First-principles data

RPBE//r²SCAN+rVV10 predicts that the reaction F* + SiF3* → SiF4 (ligand's removal by a reducing agent's fragment; following SiF4 → SiF3* + F*; the grafted Si is bonded to three Ru of the surface) on bare Ru(0001) (1.01 nm² cell) (remark: not checked against measurements) has a reaction energy (to the separated products) of -0.75 eV, a reaction energy (to the adsorbed products, before desorption) of 0.28 eV and a desorption energy of the gaseous product of -1.03 eV.